amorphous InGaZnO4 of low density (4.75 g/cm³), Zn atom (bonded to 4 O at 1.90 to 2.03 Å), defect-free, quenched sample 2
functional: r2SCAN meta-GGA
remark: such values missed their lab check; a learned potential made the glass
⁶⁷Zn quadrupolar coupling constant C_Q: 19.7 MHz
quadrupolar asymmetry: 0.71